Crystal & System & Theory & Remark & Result \\
\hline
oxygen vacancy with incorporated hydrogen near the interface between amorphous HfO2 and the amorphous SiO2 beneath it & z = 0.3 Å into amorphous HfO2, with z = 0 at interface 1 & TASK & one site in one model; a metastable level in HSE06; its depth differs with its charge; the same calculation in HSE06 missed its lab check & transition level above valence band of amorphous HfO2 (0/-1) 2.77 eV \\
a-HfO2/a-Al2O3 interface with a nearby oxygen vacancy & 3-coordinated site (all Al) in amorphous Al2O3, 3.1 Å away from interface 2 & r²SCAN & one site in one model; a metastable level in HSE06; the same calculation in HSE06 missed its lab check & transition level above valence band of amorphous HfO2 (+1/0) 2.89 eV \\
an O vacancy near the interface of amorphous HfO2 on amorphous InGaZn4O7 & 3.1 Å into the amorphous HfO2 from interface 2, at a site bonded to 3 Hf + 1 Zn & HSE & one site in one model; one charge is only metastable; a nearby site is lower; a lower state of another sort isn't counted; not converged with the cell's size; a lower structure may be missing; this method missed its lab check & transition level above valence band of amorphous HfO2 (+2/0) 3.75 eV; transition level below conduction band of amorphous HfO2 (+2/0) 1.80 eV \\